According to DFT-PBE, GaSc2AlB2N6 [No. 8] has an average nearest-neighbor distance around Al (CN = 4) of 1.891 Å and an average nearest-neighbor distance around Sc (CN = 4) of 2.144 Å.